{"formula": "hexagonal Zr₆ZnSb₂ (101̄0)", "sg": "P6̄2m, no. 189", "case": "19.8 Å thick", "xc": "BEEF-vdW", "remark": "doubtful: it includes the strain energy of another functional's geometry", "specific surface energy [J/m2]": 1.64}
{"formula": "Fe2CoNi3", "sg": "P-3m1", "case": "(10-10) surface, 8.5 Å film", "xc": "DFT (LDA)", "remark": "doubtful: it includes the strain energy of another functional's geometry", "specific surface energy [J/m2]": 2.96}
{"formula": "Co2Al3", "sg": "I4/mmm", "case": "(101) surface, 8.6 Å film", "xc": "DFT (LDA)", "remark": "doubtful: it includes the strain energy of another functional's geometry", "specific surface energy [J/m2]": 2.73}
{"formula": "MgCu2In", "sg": "Fm-3m", "case": "(110) surface, 11.1 Å film", "xc": "r2SCAN+SOC", "remark": "doubtful: it includes the strain energy of another functional's geometry", "specific surface energy [J/m2]": 0.96}
{"formula": "tetragonal RbCuF₃ (100)", "sg": "I4/mcm, no. 140", "case": "11.8 Å thick", "xc": "SevenNet-l3i5 (machine-learned potential)", "specific surface energy [J/m2]": 0.22}
{"formula": "trigonal NiBiTe (112̄0)", "sg": "P3m1, no. 156", "case": "16.0 Å thick", "xc": "DFT-PBEsol", "specific surface energy [J/m2]": 0.78}
{"formula": "fluorite CaF₂ (311)", "case": "4.9 Å thick", "xc": "DFT (LDA)", "remark": "doubtful: it includes the strain energy of another functional's geometry", "specific surface energy [J/m2]": 1.14, "measured": "CaF2 (Fm-3m): surface energy 0.45 J/m² (experimental)"}
{"formula": "tetragonal Li₂O (001)", "sg": "P4₂/mnm, no. 136", "case": "13.8 Å thick", "xc": "DFT-PBEsol", "specific surface energy [J/m2]": 1.22}
{"formula": "CaLa4Ag5", "sg": "P4/mmm", "case": "(110) surface, 5.2 Å film", "xc": "DFT-PBEsol", "specific surface energy [J/m2]": 0.81}
{"formula": "CdZnSSe", "sg": "Pmn21", "case": "(100) surface, 6.1 Å film", "xc": "HISS", "remark": "doubtful: it includes the strain energy of another functional's geometry", "specific surface energy [J/m2]": 0.41}
{"formula": "cubic NbCo₂Cu (110)", "sg": "Fm3̄m, no. 225", "case": "8.2 Å thick", "xc": "vdW-DF2", "remark": "doubtful: it includes the strain energy of another functional's geometry", "specific surface energy [J/m2]": 1.82}
{"formula": "IrCuZnGa", "sg": "I-4m2", "case": "(100) surface, 9.5 Å film", "xc": "DFT (r2SCAN)", "specific surface energy [J/m2]": 1.60}